Simulation summary

Compound, Symmetry, Case, Method, Remark, Result
TlCrO2Cl2, "Pmm2, no. 25", "2D form, 2-layer", r²SCAN+rVV10, -, mean NN distance 2.199 angstrom; z_max − z_min of the atomic positions 13.76 angstrom; mean interlayer d-spacing 8.159 angstrom
MoAl4, "Cm, no. 8", "substitutional platinum on the aluminum site (site 4 of 7), site fraction 1/24", AM05, doubtful: it includes the strain energy of another functional's geometry, substitutional energy -0.89 eV